r²SCAN+rVV10 run on Zn (zinc) (R-3m) finished: shear modulus = 44 GPa, Young's modulus = 112 GPa [measured: Zn (P63/mmc): shear modulus 43.4 GPa (293 K); Zn (hcp, P63/mmc): Young's modulus 105 GPa]